Calculated properties

With PBEsol (partly with r2SCAN force constants) + T-matrix and Boltzmann transport, we obtain for H(i) in bixbyite In2O3 (q = +1, n_def = 1 × 10²⁰ cm⁻³, no scattering by free carriers) (remark: the same calculation in r2SCAN missed its lab check on dopants that give free carriers; the defect's scattering is probably a little low) a mean phonon-defect scattering rate (0.5 THz) of 0.013 ns⁻¹, a mean phonon-defect scattering rate (1 THz) of 0.23 ns⁻¹, a mean phonon-defect scattering rate (1.5 THz) of 1.3 ns⁻¹, a mean phonon-defect scattering rate (2 THz) of 5.4 ns⁻¹, a mean phonon-defect scattering rate (3 THz) of 23 ns⁻¹ and a mean phonon-defect scattering rate (4 THz) of 28 ns⁻¹. With HISS, we obtain for a molecule of O2 occupying an interstice in an amorphous oxide of In and Zn in the atomic ratio 2:1 (void-adjacent site where it sits as triplet O2 in charge state 0, neither O bonded to a metal, EF at the CBM, relative to O2 gas) (remark: a learned potential made the glass; not checked against measurements, and a related check on crystals missed; without dispersion; one site in one model) a formation energy (charge 0) of 0.49 eV, a formation energy (charge -1) of -0.57 eV and a formation energy (charge -2) of -0.59 eV. Calculations on an O atom (bonded to 2 In and 2 Zn; 2.64 Å from the defect) at an O vacancy holding one H (charge +1; as H on metal; the missing O was bonded to 2 In and 1 Zn; nearest metals In at 2.0 Å, Zn at 2.1 Å, In at 2.1 Å, Ga at 3.5 Å and In at 3.5 Å) in amorphous InGaZnO_x (In/Ga/Zn molar ratio 4/2/3) with HSE06 on r2SCAN geometries (remark: such values missed their lab check; a learned potential made the glass) yield a quadrupole coupling C_Q of ¹⁷O of 1.69 MHz. Calculations on an O atom (bonded to 1 In, 2 Ga and 1 Zn at 1.86 to 2.24 Å) in amorphous InGaZnO_x (In/Ga/Zn molar ratio 2/2/1) (defect-free, melt-quenched sample 1) with r2SCAN with semicore states (remark: such values missed their lab check; a learned potential made the glass) yield a quadrupole coupling C_Q of ¹⁷O of 3.29 MHz. With DFT-PBEsol, we obtain for ZrO2, polar orthorhombic phase (Pca21) (stress-free, uniform polarization reversal with the polar and spacer layers swapping roles) (remark: not checked against measurements) a spontaneous polarization (half the charge switched along c) of 54.5 μC/cm². Calculations on monolayer WSSe (S-W-Se from bottom to top) on monolayer WSe2 with AbA CbC stacking (stacking listed bottom to top, anions in uppercase, layers strained to a common in-plane lattice constant) with rev-vdW-DF2 (remark: not checked against measurements; sensitive to the choice of valence shells) yield an energy relative to AbA BaB stacking of 19.83 meV per unit cell and an interlayer spacing between the facing atomic planes of 3.172 Å. With r2SCAN-D4//ωB97X-D3(BJ), we obtain for gaseous IrO2Cl2⁺ (singlet, cation of: dichlorodioxoiridium) an electronic energy of the triplet relative to the singlet of 0.16 eV. Calculations on the gas-phase silylation SiH2Cl2 + SiH2Cl2 → SiH2ClSiHCl2 + HCl with PW6B95-D3(BJ)//ωB97X-D3(BJ) (remark: not checked against measurements) yield an activation enthalpy at 298 K (from separated reactants, singlet path) of 231.5 kJ/mol. Calculations on the gas-phase reaction SiPhCl3 → SiCl3 + Ph with r2SCAN-D4//PBE0-D3(BJ) (remark: not checked against measurements) yield a bond dissociation enthalpy at 298 K of 390.4 kJ/mol. With ωB97M-V//ωB97X-D3(BJ), we obtain for the gas-phase dissociation NiCl2(C2H4)⁺ (rearranged) → NiCl2 + C2H4⁺ (remark: not checked against measurements) a dissociation energy at 0 K of 1.43 eV. Calculations on Tc(i) in Si (charge 0, spin 1/2, about D2d symmetry, nucleus: Si with 4 Si at 2.35 to 2.36 Å, 8.17 Å from the atom with the most spin, mean of 8 alike) with DD-PBE0 on HSE06 geometries (remark: sensitive to the k-mesh) yield a net spin on the atom (in its Voronoi cell) of 0.004 electrons. Calculations on Ni at the coincidence interface of Cu(111) with bcc Ta(110) (one solute per 0.78 nm² of interface, lattice-matched at 14:10 surface cells with a 10.2° twist, mismatch strain of 3.1% and -2.7% taken up by Ta) with DFT-r2SCAN (remark: not checked against measurements; an idealized interface, with no sites tried inside the Ta; the conductor would break within itself first) yield a free-surface segregation energy from a substitutional site in bulk Cu (negative if bound) (solute on the Cu fracture surface) of 0.03 eV. Calculations on the gas-phase reaction BF3(CO) → BF3 + CO with r2SCAN-D4//PBE0-D3(BJ) (remark: this method missed its lab check; a ligand is only loosely held) yield a bond dissociation enthalpy at 298 K of 8.1 kJ/mol. With r2SCAN+rVV10, we obtain for single Ir atom on freestanding graphene with a divacancy whose 4 edge carbons each bind a single H (remark: this method missed its lab check) an energy relative to the free atom (at the transition state for passing through) of -2.13 eV, an energy relative to bulk Ir (at the transition state for passing through) of 5.46 eV and an energy relative to an adatom on the pristine sheet (at the transition state for passing through) of -0.93 eV. Calculations on gaseous PO (name: phosphorus monoxide) with ωB97M-V//ωB97X-D3(BJ) (remark: not checked against measurements) yield a vertical ionization energy of 8.40 eV, an adiabatic ionization energy of 8.30 eV, a vertical electron affinity of 0.94 eV, an adiabatic electron affinity of 1.05 eV and an anion vertical detachment energy of 1.15 eV. With r2SCAN+rVV10, we obtain for the band of the C-H stretch of CH2 bonded to C and N (the 2nd highest in wavenumber of 3 such; one mode per cell) at the reacting site after the step N-H* + Hf(NEtMe)4 → N-Hf(NEtMe)3* + HNEtMe on (NH2 + H)/AlN(10-10) at full coverage (one NH2 atop each surface Al, one H atop each surface N) (cell area 0.9 nm²) (remark: the product may have lower forms) a mean length of the stretching bonds of 1.101 Å. With r2SCAN on r2SCAN+rVV10 geometries, we obtain for a C atom (in CH3; bonded to 3 H, and to Si of the surface) of reacted AlMe3 (split into C2H6Al (on O) and CH3 (on Si)) on CH3-functionalized a-SiO2 with 4.1 Si-CH3 sites per nm² (adsorption density 0.69 nm⁻²) (remark: one small patch, and a learned potential made the glass; other products may be lower) a Bader charge of C (ground state) of -0.75 e, a Bader charge of C (with the core hole, counting its charge) of -1.44 e and an adsorbate's gain of Bader electrons with the core hole (which overstates the charge transfer) of 0.22. With rev-vdW-DF2, we obtain for an ordered monolayer of the phosphonic acid C11H25O4P (R-PO(OH)2 → RPO3H* + H*, R = 11-hydroxyundecyl, H* on a surface anion) on pristine m-HfO2(-111) (remark: this kind of calculation missed its lab check; at one density or more, a proton has passed between the heads, so the equation gives their average form; at one density or more, protons moved, so the layer isn't quite the equation's product) a packing density with the lowest energy per molecule (out of 2.29 and 4.58) of 2.29 molecules/nm². Calculations on Zn migration along the Σ9 (221)[1-10] symmetrical tilt grain boundary in fcc Al with RPBE (remark: the same calculation in r2SCAN missed its lab check) yield an energy of the substitutional Zn above the most stable state of Zn there of 0.00 eV, an energy of the pair of substitutional Zn and a vacancy on Al sites above the most stable state of Zn there of 0.40 eV and an energy of the Zn interstitial or interstitialcy above the most stable state of Zn there of 0.32 eV. With r2SCAN+rVV10//rev-vdW-DF2, we obtain for solid Sn(C6H10NS2)2(C4H9)2 (C6H10NS2 has SMILES S=C([S-])N1CCCCC1, C4H9 has SMILES [CH2-]CCC) (molecular solid crystallizing in C2/c, primitive cell containing 2 formula units) (remark: the same calculation in rev-vdW-DF2 missed its lab check on differences between like compounds) a static sublimation energy (no vibrations) of 185.7 kJ/mol and a sublimation enthalpy at 298 K (estimated as the static energy minus 2RT) of 180.7 kJ/mol. Calculations on Al(iPr-amd)(CH3)2 adsorbed on Cu(111) (iPr-amd: N,N'-diisopropylacetamidinate) with RPBE//rev-vdW-DF2 (remark: the same calculation in rev-vdW-DF2 missed its lab check) yield an adsorption energy (negative if bound) of 0.58 eV and a formation energy (against Al(s), CH4(g), NH3(g) and H2(g)) of 9.19 eV. With PBEsol on rescaled r2SCAN geometries, we obtain for a freestanding 1.06 nm thick membrane with (110) surface orientation, made of cubic IrAl [Pm-3m] (5 monolayers) a density of states at the Fermi level of 0.392 states/(eV atom). Calculations on an O atom (bonded to 3 Ga; 3.90 Å from the defect) at an O vacancy holding two H (charge +2; as one H on metal and a hydroxyl; the missing O was bonded to 1 Ga and 3 Zn; nearest metals Ga at 1.9 Å, Zn at 1.9 Å, Zn at 2.1 Å, Zn at 2.8 Å and Zn at 3.3 Å) in amorphous ternary oxide containing gallium and zinc in a mole ratio of 1 to 2 with HSE06 on r2SCAN geometries (remark: such values missed their lab check; a learned potential made the glass) yield a quadrupole coupling C_Q of ¹⁷O of 4.96 MHz. With DFT-r2SCAN, we obtain for wurtzite ZnO containing 25 at.% beryllium relative to total cations ((0001) film, εxx = εyy = +3%, single SQS cell (Zn36Be12O48)) (remark: not checked against measurements) a lattice constant a of 3.190 Å and a lattice constant c of 4.849 Å. With r2SCAN+rVV10, we obtain for the reaction phenol → OPh* + H* (by O-H scission, with the H going to the surface's N) on clean TiN(100) surface (1.16 nm² supercell) a Bader charge of the reacting Ti atom at the transition state of 1.88 e, a Bader charge of the reacting N atom at the transition state of -1.79 e, a Bader charge of the reacting O atom at the transition state of -1.24 e and a Bader charge of the reacting H atom at the transition state of 0.54 e. With CCSD(T)//ωB97X-D3(BJ), we obtain for the gas-phase dissociation RhO3 → RhO2 + O (remark: not checked against measurements) a bond dissociation energy at 0 K of 2.76 eV. With DFT-HSE06, we obtain for interstitial H near the orthorhombic Hf0.5Zr0.5O2(100)/amorphous SiO2 interface (depth of 2.7 Å in amorphous SiO2 from interface 2, 1 O neighbor(s) in charge state +1, 1 Si and 1 Zr neighbor(s) in charge state -1) (remark: one site in one model; one charge is only metastable; its depth differs with its charge; this method missed its lab check) a transition level above valence band of orthorhombic Hf0.5Zr0.5O2 (+1/0) of 6.69 eV, a transition level below conduction band of orthorhombic Hf0.5Zr0.5O2 (+1/0) of -1.12 eV, a transition level above valence band of amorphous SiO2 (+1/0) of 7.21 eV and a transition level below conduction band of amorphous SiO2 (+1/0) of 0.26 eV. With DFT-r2SCAN, we obtain for Ag(C) in hexagonal WC [P-6m2] (remark: not checked against measurements) a solution energy (against bulk Ag and diamond) of 10.31 eV. With r2SCAN on r2SCAN+rVV10 geometries, we obtain for Ta in place of Hf paired with N in place of O at the 180° domain wall on (010) in polar orthorhombic (Pca21) Hf0.5Zr0.5O2 (unchanged tetragonal pattern, no offset of the polar layers, alternating (001) cation layers, defect complex of charge 0 at (0, 0, 0) and (0.25, -0.25, 0.25) in the nonpolar parent's unit cell, 3-coordinated O site, one complex per 53 Å² of domain wall) (remark: not checked against measurements) a size of its energy difference between the two domains of 0.398 eV. With B2GP-PLYP-D3(BJ)//ωB97X-D3(BJ), we obtain for gaseous FeCp(NH2)⁺ (quartet, cation of: amido(cyclopentadienyl)iron) (remark: spin-contaminated; a structure keeps a stray imaginary mode) an electronic energy of the doublet relative to the quartet of 0.15 eV and an electronic energy of the sextet relative to the quartet of 0.00 eV. With r2SCAN+rVV10//rev-vdW-DF2, we obtain for the reaction MoCp(CO)2(NO)* + O* → MoCp(CO)(NO)* + CO2* on Mo(110) (remark: this method puts whole depositions too far uphill) a reaction energy (each species adsorbed separately) of 1.43 eV. With ωB97M-V/SMD//B3LYP-D4 with no outer waters, we obtain for the aqueous conversion of [WO(C2H2O3)(OH)2(H2O)] (distorted octahedral, singlet, ligand bound by 1 alcohol O and 1 carboxyl O) to [WO2(C2H3O3)(OH)(H2O)] (octahedral, singlet, ligand bound by 1 alcohol OH and 1 carboxyl O, protonated at coordinated alcohol O) (balanced by liquid water; ligand, in any protonation state: glycolate) (remark: not checked against measurements) a standard Gibbs energy change at 25 °C of 10.5 kJ/mol.